DFT results

Sr3Al2P4 (space group C2/c); r2SCAN meta-GGA; C46: 2.7 GPa
C9H4Ag2N2O3 (space group C2/c); r2SCAN+rVV10; nitrogen 2p occupation number per atom: 2.7; DOS-weighted average of E − E_VBM over occupied N 2p states: -6.00 eV; hydrogen 1s occupation number per atom: 0.7; DOS-weighted average of E − E_VBM over occupied H 1s states: -6.25 eV
Ti2TaVC4 (space group P2/m); r2SCAN meta-GGA; C11: 567 GPa; C12: 136 GPa; C13: 145 GPa; C22: 582 GPa; C23: 149 GPa; C33: 554 GPa
K3Y2TiS6 (space group C2/m); r2SCAN meta-GGA; nearest-neighbour bond length d(Ti–S): 2.54 Å; nearest-neighbour bond length d(Y–S): 2.74 Å; nearest-neighbour bond length d(K–S): 3.12 Å
Gd2TeO6 (space group P212121); r2SCAN meta-GGA; CBM effective mass: 0.67 mₑ
Sc2ZnIn3 (space group Fmmm); r2SCAN meta-GGA; average volume of scandium atoms by Bader partitioning: 13.7 Å3; average volume of zinc atoms by Bader partitioning: 19.9 Å3; average volume of indium atoms by Bader partitioning: 26.7 Å3
Tl3La2BiS6 (space group C2/m); r2SCAN+rVV10; CBM effective mass: 0.30 mₑ
RbNpF6 (space group R-3); r2SCAN shifted to the HSE06 gap; ordinary refractive index at 589 nm: 1.55; c-axis refractive index at 589 nm: 1.58
Na2VOF4 (space group C2/c); r2SCAN+U; energy offset ΔE to the next same-spin valence band: 0.00 eV; depth of the opposite-spin valence-band top below the VBM: 2.53 eV
Mg2IrSn (space group P63/mmc); r2SCAN meta-GGA; density of states at the Fermi energy: 0.37 per eV per atom
Y2NiRu3 (space group R-3m); r2SCAN meta-GGA; Y 4d partial density of states at the Fermi level per eV per Y atom: 0.22; Ni 3d partial density of states at the Fermi level per eV per Ni atom: 0.21; Ru 4d partial density of states at the Fermi level per eV per Ru atom: 0.67
SrIrPdGaSn (space group P4/nmm); r2SCAN meta-GGA; interband ε_2 at 0.5 eV: 67; interband ε_2 at 0.75 eV: 36; interband ε_2 at 1 eV: 27; interband ε_2 at 1.25 eV: 30; interband ε_2 at 1.5 eV: 20; interband ε_2 at 2 eV: 15